r²SCAN+D3(BJ) run on monoclinic KrF3 (P21/c) (remark: doubtful) finished: electron effective mass = 3.21 m_e
DFT (PBEsol) run on rhombohedral HfAlS2 (R-3m) (remark: without LO-TO splitting) finished: highest Γ-point phonon frequency = 362 cm-1
HSE06@PBE run on trigonal beryllium silicon nitride (P3m1) finished: calculated E_g (direct) = 5.458 eV
DFT (PBEsol) run on BaSrHg2Sb2 (P-3m1) finished: density of states within about 0.2 eV of the Fermi energy = 0.328 states/eV per atom